Calculated properties

LiHgBr3 [No. 12] / r²SCAN+D3(BJ) / lowest optical phonon at the zone centre (negative if imaginary) 11.18 cm⁻¹
Mg3BN3 [No. 123] / mBJ (remark: doubtful) / hole mass (harmonic mean over directions) 1.022 m_e